Simulation summary

1. CsB3H8 (space group Cmcm): DFT-r2SCAN B0 11 GPa
2. Ta2Rh3Pt3 (space group Pmmm): DFT-r2SCAN B0 289 GPa
3. ordered Ba0.5Sr0.5O2 (space group C2/m): DFT-r2SCAN B0 56 GPa
4. MgInBi (space group Pnma): r2SCAN+rVV10 B0 37 GPa
5. Zr2RhPt (space group Amm2): DFT-r2SCAN B0 172 GPa
6. Ba3InSi (space group C2/m): DFT-r2SCAN B0 17 GPa
7. PdAu2Zn4 (space group Cmmm): DFT-r2SCAN B0 121 GPa
8. MgAg5Al2 (space group I4/mmm): DFT-r2SCAN B0 101 GPa